First-principles data

r2SCAN gives GaAlN2 [P4/nmm, no. 129] (+4.5% shear, axes [110] and [001]) a ΔE vs. the undeformed cell of 15.30 meV per atom and a stress in shear of 12.30 GPa.
r²SCAN+D3(BJ) gives W4S3Se5 [P3m1] (+2.4% biaxial strain in the (0001) plane) a ΔE vs. the undeformed cell of 17.84 meV per atom and an average in-plane normal stress (+ tensile, − compressive) of 5.876 GPa.
PBEsol gives half-Heusler TiCoSb (ε_[110] = -2%, uniaxial) a ΔE vs. the undeformed cell of 4.202 meV per atom and an axial stress under uniaxial loading (tensile positive) of -4.088 GPa.
MS0 predicts that rhombohedral GeTe (ε_[11-20] = +1%, uniaxial) has a ΔE vs. the undeformed cell of 0.720 meV per atom and an axial stress under uniaxial loading (tensile positive) of 0.864 GPa.
PBEsol gives CsZn4P3 [P4/mmm, no. 123] (ε_[001] = +2.4%, uniaxial) a ΔE vs. the undeformed cell of 1.649 meV per atom and an axial stress under uniaxial loading (tensile positive) of 1.244 GPa.
PBEsol gives Cu (+1.5% biaxial strain parallel to (110), zero out-of-plane strain) (remark: doubtful: two programs disagree under PBEsol) a ΔE vs. the undeformed cell of 6.083 meV per atom.
PET-OMat-S (machine-learned potential) predicts that TaPt8 [I4/mmm, no. 139] (ε_[100] = +0.8%, uniaxial) has a ΔE vs. the undeformed cell of 0.659 meV per atom and an axial stress under uniaxial loading (tensile positive) of 1.647 GPa.
PET-OMat-S (machine-learned potential) gives Sr2MnSnO6 [I4/m, no. 87] (biaxial ε∥ = +2.4%, (001) plane) a ΔE vs. the undeformed cell of 11.31 meV per atom and an average in-plane normal stress (+ tensile, − compressive) of 5.731 GPa.
SCAN+rVV10 gives ScAuO2 [R-3m, no. 166] (biaxial ε∥ = +1%, (0001) plane) a ΔE vs. the undeformed cell of 1.305 meV per atom and an average in-plane normal stress (+ tensile, − compressive) of 2.083 GPa.
LDA gives Sc2SbAsO6 [R3m, no. 160] (biaxial ε∥ = +1.6%, (10-10) plane) a ΔE vs. the undeformed cell of 3.006 meV per atom and an average in-plane normal stress (+ tensile, − compressive) of 2.157 GPa.
PET-OMat-S (machine-learned potential) predicts that spinel ZnGa2O4 (ε_[111] = -1%, uniaxial) has a ΔE vs. the undeformed cell of 0.865 meV per atom and an axial stress under uniaxial loading (tensile positive) of -2.562 GPa.
PET-OMAD-S (machine-learned potential) gives In4PSb3 [R3m, no. 160] (-4.5% biaxial strain parallel to (0001), zero out-of-plane strain) a ΔE vs. the undeformed cell of 47.37 meV per atom and an average in-plane normal stress (+ tensile, − compressive) of -5.771 GPa.
vdW-DF-cx predicts that BaTe [Pm-3m] (-1.5% biaxial strain in the (001) plane, other dimensions held) has a ΔE vs. the undeformed cell of 5.199 meV per atom and an average in-plane normal stress (+ tensile, − compressive) of -1.620 GPa.
r²SCAN+SOC gives SrLa2SnO6 [R-3, no. 148] (ε_[11-20] = -4.5%, uniaxial) a ΔE vs. the undeformed cell of 14.31 meV per atom and an axial stress under uniaxial loading (tensile positive) of -6.162 GPa.
PBEsol predicts that Li2S [Pnma, no. 62] (biaxial ε∥ = -1.5%, (100) plane) has a ΔE vs. the undeformed cell of 2.173 meV per atom and an average in-plane normal stress (+ tensile, − compressive) of -1.704 GPa.
r2SCAN predicts that AcRhH6 [R-3m] (-1% biaxial strain in the (0001) plane) has a ΔE vs. the undeformed cell of 0.931 meV per atom and an average in-plane normal stress (+ tensile, − compressive) of -1.495 GPa.
optB88-vdW gives In2TeSe [Cm, no. 8] (ε_[010] = +3%, uniaxial) (remark: doubtful: it relaxed to a cell whose proportions differ from the given one's by over 8%) a ΔE vs. the undeformed cell of 3.185 meV per atom and an axial stress under uniaxial loading (tensile positive) of 1.115 GPa.
AM05 gives In3BN3P [P3m1] (+2% biaxial strain in the (11-20) plane, other dimensions held) a ΔE vs. the undeformed cell of 11.24 meV per atom and an average in-plane normal stress (+ tensile, − compressive) of 6.078 GPa.
r2SCAN predicts that In3GaS3Se3 [R3, no. 146] (biaxial ε∥ = -1%, (0001) plane) has a ΔE vs. the undeformed cell of 2.191 meV per atom and an average in-plane normal stress (+ tensile, − compressive) of -1.546 GPa.
r2SCAN gives α-NaFeO2-type SrHfN2 (biaxial ε∥ = +1%, (0001) plane) a ΔE vs. the undeformed cell of 3.275 meV per atom and an average in-plane normal stress (+ tensile, − compressive) of 3.869 GPa.
r2SCAN predicts that KAlSiO4 [I-4] (+2.4% biaxial strain in the (110) plane) has a ΔE vs. the undeformed cell of 5.951 meV per atom and an average in-plane normal stress (+ tensile, − compressive) of 2.519 GPa.
r2SCAN gives K2YBiS4 [P2/m, no. 10] (+2.25% axial strain along [100] at fixed cross-section) a ΔE vs. the undeformed cell of 3.802 meV per atom and an axial stress under uniaxial loading (tensile positive) of 2.002 GPa.
BLYP predicts that LiNbO3-type ZnSnO3 [R3c, no. 161] (biaxial ε∥ = +2%, (11-20) plane) has a ΔE vs. the undeformed cell of 7.052 meV per atom and an average in-plane normal stress (+ tensile, − compressive) of 4.740 GPa.
LDA predicts that In4Se5S [Cm] (+2.4% uniaxial strain along [010]) has a ΔE vs. the undeformed cell of 3.268 meV per atom and an axial stress under uniaxial loading (tensile positive) of 1.808 GPa.
SCAN predicts that zinc-blende MgSe (biaxial ε∥ = -1.5%, (110) plane) has a ΔE vs. the undeformed cell of 3.242 meV per atom and an average in-plane normal stress (+ tensile, − compressive) of -1.249 GPa.
OFR2 predicts that Ga2Al2PAs3 [Fmm2, no. 42] (+1.5% biaxial strain parallel to (001), zero out-of-plane strain) has a ΔE vs. the undeformed cell of 4.672 meV per atom and an average in-plane normal stress (+ tensile, − compressive) of 2.437 GPa.
r2SCAN gives B20 RuSi (ε_[110] = -1%, uniaxial) a ΔE vs. the undeformed cell of 1.265 meV per atom and an axial stress under uniaxial loading (tensile positive) of -3.121 GPa.
PET-OMat-S (machine-learned potential) gives HgCd3O4 [Pmmm, no. 47] (ε_[010] = -1.5%, uniaxial) a ΔE vs. the undeformed cell of 0.865 meV per atom and an axial stress under uniaxial loading (tensile positive) of -1.329 GPa.
PBEsol gives LiH [R3m, no. 160] (biaxial ε∥ = -4.5%, (0001) plane) a ΔE vs. the undeformed cell of 12.26 meV per atom and an average in-plane normal stress (+ tensile, − compressive) of -5.972 GPa.
OFR2 predicts that NaCl-type CaTe (biaxial ε∥ = +3%, (110) plane) has a ΔE vs. the undeformed cell of 13.18 meV per atom and an average in-plane normal stress (+ tensile, − compressive) of 2.298 GPa.
PBEsol predicts that KCuCl2 [I-42d, no. 122] (biaxial ε∥ = -1.5%, (001) plane) has a ΔE vs. the undeformed cell of 1.645 meV per atom and an average in-plane normal stress (+ tensile, − compressive) of -0.734 GPa.
r2SCAN gives chalcopyrite AgInSe2 [I-42d] (-3% uniaxial strain along [110]) a ΔE vs. the undeformed cell of 3.177 meV per atom and an axial stress under uniaxial loading (tensile positive) of -1.190 GPa.